According to r2SCAN, Zn₃₁CdO₁₆Se₁₆(111̄) in C2 has a surface energy γ of 0.57 J m⁻². At the r2SCAN level, Cr₃Si₄(112) in I4/mmm (non-spin-polarized) shows a surface energy γ of 2.24 J m⁻². According to r2SCAN, the (201) surface of B20 RhSi in P213 has a surface energy γ of 1.74 J m⁻². According to r2SCAN, the (110) surface of MgCdSeS in Pca21 has a surface energy γ of 0.48 J m⁻². At the r2SCAN level, BaNa₂GeO₄(110) in P2₁3 (remark: perhaps lowered by a distortion) shows a surface energy γ of 0.48 J m⁻². At the r2SCAN level, PdRh₃(001) in P4/mmm shows a surface energy γ of 2.04 J m⁻². At the r2SCAN level, La₈PbSrSi₆O₂₆(101̄2) in P3 shows a surface energy γ of 1.04 J m⁻². At the r2SCAN level, α-MnAs(202̄1) in P6₃/mmc shows a surface energy γ of 1.19 J m⁻². According to r2SCAN, the (20-1) surface of Ta2CoSi2 in C2/m has a surface energy γ of 2.28 J m⁻². At the r2SCAN level, Hf₂GdN₃(0001) in P3̄m1 shows a surface energy γ of 1.93 J m⁻². According to PBEsol, Y₂Si(021) in Cmcm (different surface termination) has a surface energy γ of 1.13 J m⁻². At the r2SCAN level, Pt₂Ca₃P₃(041) in Cmcm shows a surface energy γ of 0.83 J m⁻².